DFT results

Task: estimate the r2SCAN+rVV10 result for the reaction O-H* + O-AlBr2* → (O)2AlBr* + HBr (later ligand exchange; following O-H* + AlBr3 → O-AlBr2* + HBr; the grafted Al is bonded to one O and one OH of the surface) on a-SiO2 with 4.1 OH/nm² (in-plane supercell area 1.45 nm²) (remark: one patch of a glass that a learned potential made).
Answer: Bader charge of the reacting Al atom at the transition state 2.50 e and Bader charge of the reacting Br atom at the transition state -0.21 e